Computed values

Q: What does r2SCAN+rVV10 give for NiRhAs2Se6 (C2, #5) (remark: doubtful: it includes the strain energy of another functional's geometry)?
A: The E_form is -0.21 eV/atom.

Q: What does WC give for the (001) face of B20 MnSi (P2_13, #198) (d_slab = 4.5 Å)?
A: The electronic density of states near the Fermi level (within about 0.2 eV) is 0.628 states/eV per atom, the DOS spin polarization near EF is -26.74 % and the maximum atom-resolved spin moment is 2.667 μB.

Q: What does rev-vdW-DF2 give for PbSnO2 (Pmma)?
A: The calculated lowest direct bandgap is 0.572 eV.

Q: What does DFT-LDA give for AlIn2Ga2P5 (I-4m2, #119)?
A: The E_form is -0.36 eV/atom.

Q: What does DFT (PBEsol) give for Mn2CoAu (P4/mmm, #123) (remark: not the ground state)?
A: The electronic density of states near the Fermi level (within about 0.2 eV) is 0.465 states/eV per atom, the avg. Fermi velocity vF is 4.957 10⁵ m/s, the DOS spin polarization near EF is -21.40 %, the maximum atom-resolved spin moment is 3.386 μB, the Hill shear modulus is 61.79 GPa and the Young's modulus (Voigt–Reuss–Hill average) is 164.8 GPa.

Task: estimate the DFT (PBE) result for a Nb atom occupying a Ta lattice site (Nb(Ta)) in TaMoS2Te2 (P-6m2, #187) (1 out of 4) (remark: doubtful: it includes the strain energy of another functional's geometry).
Answer: substitutional energy -0.38 eV

Q: What does DFT (PBEsol) give for the (11-20) face of Mo2N (R-3m, #166) (d_slab = 7.3 Å) (remark: doubtful: it includes the strain energy of another functional's geometry)?
A: The surface energy per unit area is 3.09 J m-2.

Experimentally, undoped AlN (P63mc) has a band gap of 6.1 eV (direct).
Task: estimate the HSEsol result for a Ga atom occupying an Al lattice site (Ga(Al)) in AlN (+2.4% biaxial strain in the (0001) plane, 1/36 doping).
Answer: calculated largest energy gap near the Fermi level 4.915 eV and calculated highest occupied to lowest unoccupied eigenvalue gap 4.915 eV

Task: estimate the HSE06@PBE result for LaYO3 (P3m1) (remark: doubtful).
Answer: calculated largest energy gap near the Fermi level 5.578 eV and calculated highest occupied to lowest unoccupied eigenvalue gap 5.578 eV

Task: estimate the r2SCAN meta-GGA result for a Ni atom occupying an As lattice site (Ni(As)) in Ca4BiAs (I4mm, #107) (1 out of 5).
Answer: net μ_spin per cell 1 μB and maximum atom-resolved spin moment 0.193 μB

Q: What does r2SCAN meta-GGA give for a two-dimensional crystal of Sn2Pt2Se3S5 (remark: doubtful: it includes the strain energy of another functional's geometry)?
A: The E_form is -0.45 eV/atom.

Q: What does DFT (PBE) give for the (010) surface of TiMo2 (Fmmm) (6.9 Å film)?
A: The surface energy per unit area is 2.50 J m-2.

Task: estimate the PBE+D3(BJ) result for a neutral Si vacancy defect (Vac(Si)) in MgSiO3 (R3c, #161) (40-atom supercell, referenced to the pure elements).
Answer: formation enthalpy 13.30 eV

Task: estimate the PBE+D3(BJ) result for HfZrTiSe6 (R3).
Answer: cell parameter a 6.324 Å, unit-cell edge length c 17.95 Å, crystallographic density Dx 6.341 g/cc, average nearest-neighbor distance ⟨dNN⟩ 2.597 Å and average spacing between neighboring layers 5.984 Å

Task: estimate the r2SCAN+D3(BJ) result for the (11-20) face of In2AlP2As (P3m1, #156) (d_slab = 10.4 Å).
Answer: VBM depth below vacuum 5.52 eV

Q: What does DFT (PBEsol) give for Mg6SeS5 (P31m, #157)?
A: The electron effective mass is 0.24 m₀.